{"compound": "GeBiSbSe4", "system": "ultrathin sheet", "method": "HSE06", "theoretical energy gap [eV]": 0.31}